[r2SCAN-L] L12 FePd3 (Pm-3m), at 2.5 GPa (remark: doubtful): mean carrier speed at the Fermi energy = 2.953 10⁵ m/s